Calculations on NaAlSe2O8 in C2/m with r²SCAN yield an avg. NN distance at the Na site (2 neighbors) of 2.429 Å.